First-principles data

[r2SCAN meta-GGA] amorphous In-Ga-Zn-O (In:Ga:Zn = 1:1:4), In atom (neighbours O at 2.08, 2.13, 2.13, 2.20 and 2.21 Å; nearest metal Zn at 3.03 Å; 3.76 Å from the defect) at interstitial H (charge 0; as H on metal; nearest metals Zn at 1.7 Å, Zn at 1.7 Å, Zn at 3.3 Å, Ga at 3.4 Å and In at 3.5 Å) (remark: a learned potential made the glass; the structure isn't a minimum in HSE06; this form is never the stable one in HSE06): s-projected atomic spin population (PAW sphere) = -0.002 electrons, atomic p spin population (PAW sphere) = -0.002 electrons, spin-up minus spin-down d occupation in the atom's PAW sphere = 0.001 electrons
[HSE06-D3(BJ)//r²SCAN+rVV10] amorphous SiO2 with 4.1 OH per nm², MoCl5 adsorbed on a full inhibitor layer of ethanol (bound by EtOH + OH* → C2H5O* + H2O; 3.4 per nm²), 1.45 nm² cell (remark: not checked against measurements; one patch of a glass that a learned potential made; the slab has a lower form): molecular adsorption energy, E(surface + molecule) − E(surface) − E(molecule) = -0.81 eV
[r²SCAN+rVV10] gaseous triethylaluminium (AlEt3), C atom (bonded to 3 H and C; one of 3 alike), isolated gas-phase molecule: interatomic distance between bonded C and H atoms = 1.09 Å, length of the C–C bond = 1.53 Å
[B2GP-PLYP-D3(BJ)//ωB97X-D3(BJ)] gaseous YCl3(NCMe), name: (acetonitrile)trichloroyttrium (remark: not checked against measurements): first vertical ionization energy = 10.41 eV, adiabatic ionization energy = 9.62 eV, electron affinity (vertical) = 0.27 eV, AEA = 1.28 eV, negative-ion vertical detachment energy = 2.74 eV
[optB88-vdW//rev-vdW-DF2] reaction cyclo[CCCHCHCH]* → CHCHCHCC* on Mo/N-terminated β-Mo2N(001) (remark: the same calculation in rev-vdW-DF2 missed its lab check): forward barrier E_a,fwd, referenced to the adsorbed reactant = 1.29 eV
[r²SCAN+rVV10] Me3Ga on the clean (111) face of Cu₂O, coverage 0.81 × 10¹⁴ cm⁻², molecular state (remark: partly dissociated, with a bond stretched by over 18%; at best metastable, as a reacted form is lower in r2SCAN+rVV10): surface preparation energy (distortion to the adsorption geometry) = 0.71 eV, energy cost of distorting the adsorbate from its free geometry to its adsorbed geometry = 1.81 eV, interaction energy between the deformed adsorbate and the deformed surface = -4.34 eV, nonlocal vdW term of the adsorption energy = -0.45 eV
[r2SCAN meta-GGA] B-doped Σ3 (112)[1-10] symmetric tilt grain boundary in bcc Mo, one impurity atom per 0.73 nm² (remark: this method missed its lab check): segregation energy at the most stable site, relative to an interstitial site in bulk Mo (negative = favorable segregation) = -1.32 eV
[DD-PBE0 on HSE06 geometries] wurtzite AlN, oxygen-for-nitrogen substitution (O_N), charge 0, spin 1/2, about Cs symmetry, nucleus: Al with 1 O at 1.85 Å and 3 N at 1.86 to 1.89 Å, 3.21 Å from the atom with the most spin (remark: this charge is never the stable one; the isotropic part lacks core polarization): isotropic hyperfine parameter a for ²⁷Al = 24.5 MHz, ²⁷Al anisotropic hyperfine constant b (A∥ = a + 2b) = 1.68 MHz
[r²SCAN+rVV10] amorphous Al₂O₃ surface with an OH density of 7.2 nm⁻², reaction O-H* + BCl3 → O-BCl2* + HCl, surface cell area 1.11 nm² (remark: this method missed its lab check on barriers; a lower path may exist; includes a surface proton's move; one patch of a glass that a learned potential made; other bonds change too; the saddle may be that of another motion; the slab has a lower form): surface reaction barrier starting from the adsorbed state = 0.65 eV
[optB88-vdW//rev-vdW-DF2] reaction IrH(CO)4(g) + 4 O3(g) → Ir(s) + 4 CO2(g) + 1/2 H2(g) + 4 O2(g) (remark: this method missed its lab check, putting depositions too far uphill): electronic reaction energy ΔE_r = -15.54 eV, reaction free energy ΔG(T = 200 °C, p_i = 1 bar for each gas) = -17.36 eV, reaction free energy ΔG(T = 300 °C, p_i = 1 bar for each gas) = -17.76 eV, reaction free energy ΔG(T = 400 °C, p_i = 1 bar for each gas) = -18.16 eV
[r²SCAN+rVV10//rev-vdW-DF2] the reaction Co(tmeda)* → Co(CH3N(CH2)CH2CH2N(CH3)CH3)* + H* on Si-terminated CoSi2(111), tmeda: tetramethylethylenediamine (remark: the same calculation in rev-vdW-DF2 missed its lab check): forward barrier E_a,fwd, referenced to the adsorbed reactant = 1.16 eV
[B2GP-PLYP-D3(BJ)//ωB97X-D3(BJ)] gas-phase DEA pathway from Al(SH)₂ to the fragment anion SH⁻ and its neutral counterpart Al(SH) (remark: not checked against measurements): E_th (thermochemical, 0 K) = 0.11 eV
[r²SCAN on HSE06 geometries] orthorhombic Si₂N₂O (Cmc2₁, #36), phosphorus-for-silicon substitution (P_Si), charge -2, spin 1/2, about C1 symmetry, nucleus: Si with 3 N at 1.63 to 1.78 Å and 1 O at 1.66 Å, 3.94 Å from the atom with the most spin (remark: this charge is never the stable one): local spin population from Voronoi analysis = 0.011 electrons
[r²SCAN+rVV10] fivefold site of GaF₃(01-12), reaction Ga* + 3 F* + 2 Si(CH3)3(OCH3)(g) → Ga vacancy + GaF(OCH3)2(g) + 2 SiF(CH3)3(g) at a top Ga atom (originally bonded to 5 F), 2.01 nm² supercell (remark: this method missed its lab check on which materials etch): overall reaction energy, normalised to the number of atoms removed = 4.13 eV
[r²SCAN+rVV10] slab model of the orthorhombic Pca21 HfO₂ (111) surface (free-standing, 5 cation layers), polar axis c, positive face has 1 O swapped out for N and negative face gains an equal number of H⁺ per 45 Å² cell (remark: not checked against measurements): mean bond length of N bound to 4 cations (inside the film) = 2.13 Å, mean Bader charge of N bound to 4 cations (inside the film) = -1.66 e
[r²SCAN-D4//PBE0-D3(BJ)] gas-phase reaction GeCl3(NEtMe) → GeCl3(NHMe) + C2H4 (remark: not checked against measurements): one-step enthalpic barrier at 298 K = 268.5 kJ/mol
[r2SCAN meta-GGA] amorphous In-Ga-Zn-O (In:Ga:Zn = 3:1:1), O atom (bonded to 4 In; 3.67 Å from the defect) at an O vacancy holding one H (charge +1; as H on metal; the missing O was bonded to 2 In, 1 Ga and 1 Zn; nearest metals Ga at 1.9 Å, In at 2.4 Å, In at 2.5 Å, Zn at 2.6 Å and In at 3.4 Å) (remark: not checked against measurements; a learned potential made the glass; without the cell's charged background, about 0.2 eV higher per unit of positive charge; with the core hole its sign may differ): O 1s binding energy shift in the initial-state approximation, relative to the O mean in the pristine film = -0.09 eV, O 1s BE shift (initial state only, same atom, defective minus pristine) = 0.07 eV
[r²SCAN+rVV10] bare Rh(111) surface, F atom (in F5Mo; bonded to Mo, and to Rh of the surface; F-Mo 2.04 Å, F-surface Rh 2.23 Å; one of 2 alike) of the adsorbed product of the step MoF6 → MoF5* + F*, 1.01 nm⁻² coverage (remark: the product may have lower forms): z − z(top heavy atom of the adsorbate-free surface) = 2.2 Å
[LAK on r²SCAN geometries] low-density a-InGaZnO₄ model with ρ = 5.53 g·cm⁻³, metal with the most spin at an O vacancy (charge +1) (remark: not checked against measurements; a learned potential made the glass; the isotropic part lacks core polarization; such forms are almost never the stable ones; some sites may ionize in a larger cell): isotropic ⁶⁹Ga hyperfine coupling (mean over 15 sites where that is Ga) = 1528 MHz, isotropic ⁶⁹Ga hyperfine coupling (lowest of 15 sites where that is Ga) = 824 MHz, isotropic ⁶⁹Ga hyperfine coupling (highest of 15 sites where that is Ga) = 2989 MHz, scatter (1σ) of the isotropic ⁶⁹Ga hyperfine coupling (over 15 sites where that is Ga) = 582 MHz
[ωB97M-V/C-PCM//B3LYP-D4] F⁻-induced scission of the Si-Br bond of the halogen-etched Si model cluster Si(SiH₃)₃-Br in water, 3 added explicit waters, c(etchant) = 1 mol/L, along the associative path (remark: this method missed its lab check; no saddle was found, so a constrained structure stands in for it): Gibbs free energy of TS2 (Si–Br bond cleavage) relative to the separated reactants at 25 °C = -21.7 kJ/mol
[B3LYP-D4/C-PCM] second transition state in the aqueous oxidation of the Si-Si bond of Si(OH)3-SiH3 (a cluster model of silicon) by HO2⁻, no further explicit waters, etchant at 1 mol/L, multistep oxidation; at this point: Si-O forms, Si-Si breaks, O-O breaks and H transfer: r(Si–Si_leaving) = 2.472 Å, magnitude of the imaginary vibrational frequency = 451 1/cm
[r2SCAN meta-GGA] amorphous InGaO_x (In/Ga = 1/1), O atom (bonded to 1 In and 2 Ga; to 2 In and 2 Ga without the defect; 3.95 Å from the defect) at interstitial H (charge +1; as a hydroxyl; nearest metals Ga at 2.3 Å, Ga at 2.3 Å, Ga at 2.5 Å, Ga at 2.9 Å and In at 3.2 Å) (remark: such values missed their lab check; a learned potential made the glass): C_Q(¹⁷O) = -3.57 MHz, EFG tensor asymmetry = 0.63
[PBEsol + Boltzmann transport with a constant mean free path] tetragonal NaAlGe (P4/nmm, #129), crystal structure from r2SCAN (remark: the same calculation in r2SCAN missed its lab check; so anisotropic that a polycrystal's value can lie far from the mean): apparent carrier density 1/(e·abs(⟨R_H⟩)) at 295 K = 0.0855 ×10²² cm⁻³, carrier Hall mobility normalised to a mean free path of 1 nm at 295 K = 11.9 cm2/V·s
[ωB97M-V//ωB97X-D3(BJ)] Si(OSiH₃)⁻ + F dissociation channel of isolated SiF(OSiH₃)⁻ (remark: not checked against measurements): dissociation energy at 0 K = 6.11 eV
[r²SCAN+rVV10] 6.25% Si-substituted polar orthorhombic ZrO₂ (Pca21) with layer-by-layer dopant filling of adjacent cation planes normal to b, supercell of Zr₃₀Si₂O₆₄, σ_ij = 0 for all components: Bader charge of Si (average) = 3.29 e, Bader charge of Zr (average) = 2.69 e, Bader charge of O (average) = -1.36 e
[ωB97M-V/SMD//B3LYP-D4 with no outer waters] aqueous [Mg(H₂PO₄)(H₂O)₅]⁺ ion, octahedral, singlet, ligand bound by 1 phosphoryl O, protonated at phosphoryl O ×2; ligand, in any protonation state: phosphate: Wiberg bond order from Mg to the ligand's phosphoryl O = 0.11, Mg–O(water) Wiberg bond order = 0.09
[r2SCAN meta-GGA] tetragonal CuAl₂ (I4/mcm, #140), freestanding 1.84 nm (110) film, 17 atomic planes, both surfaces truncated at the Al plane 1.35 Å above the next Al plane, ordered array of 4.9 H adatoms per nm² on the upper surface (remark: not checked against measurements): surface binding energy per adsorbed H atom with respect to ½ H₂ (negative if favourable, not ZPE-corrected) = -0.36 eV
[r²SCAN+rVV10] slab model of the orthorhombic Pca21 ZrO₂ (010) surface (free-standing, 6 cation layers), bulk P along [001], NH₃ surface density of 2 per 27 Å² on each of the two faces (remark: not checked against measurements): avg. M–NH₂ bond length (surface NH₂, bound to 1 cation) = 2.17 Å, average Bader charge on surface NH₂ species coordinated to 1 metal atom = -0.62 e, avg. M–NH₃ bond length (surface NH₃, bound to 1 cation) = 2.37 Å, average Bader charge on surface NH₃ species coordinated to 1 metal atom = 0.04 e, average surface M–O_2c bond length = 2.04 Å, average net atomic charge (Bader) of surface oxygen with 2 cation neighbors = -1.27 e
[RPBE//r²SCAN+rVV10] Ge(001)-(2×1):Cl, reaction C (second layer) + Ge (top layer) → C (top layer) + Ge (second layer) (direct exchange between the top two layers; the two bonded atoms swap places directly, with no adatom or vacancy to help), 2.56 nm² supercell (remark: not checked against measurements): reaction energy ΔE = 0.56 eV
[PBE0-D3(BJ)//ωB97X-D3(BJ)] gas-phase ion-pair formation e⁻ + Hf(MeCp)Me(OMe) → Hf(MeCp)Me⁺ + OCH3⁻ + e⁻ (remark: not checked against measurements): E_th (thermochemical, 0 K) = 9.53 eV
[optB88-vdW//rev-vdW-DF2] O₃* on Cu(111) (remark: the same calculation in rev-vdW-DF2 missed its lab check on binding energies; some starts fell apart, so it may be short-lived): G_ads (harmonic), 10 Pa, 200 °C = -1.30 eV, G_ads (harmonic), 10 Pa, 300 °C = -1.05 eV, G_ads (harmonic), 10 Pa, 400 °C = -0.80 eV
[r²SCAN+rVV10] a shorted capacitor of polar (Pca21) HfO2 (001) between Mo(110) electrodes, 6 cation planes thick, bcc Mo strained to fit the film, abrupt single-domain model, polarization counted from cubic fluorite, planes counted from the interface that the polarization points away from (remark: not checked against measurements): layer-resolved out-of-plane cation–anion polar shift (cation layer 2) = 0.29 Å, layer-resolved out-of-plane cation–anion polar shift (cation layer 3) = 0.31 Å, layer-resolved out-of-plane cation–anion polar shift (cation layer 4) = 0.31 Å, layer-resolved out-of-plane cation–anion polar shift (cation layer 5) = 0.32 Å